Calculated properties

Task: estimate the r2SCAN result for IrGa2 (space group No. 12).
Answer: average distance from the Ga site to its first coordination shell 2.684 angstrom

Q: What does PBEsol give for Ag2AuGa4 (space group No. 12)?
A: The average distance from the Ga site to its first coordination shell is 2.789 angstrom.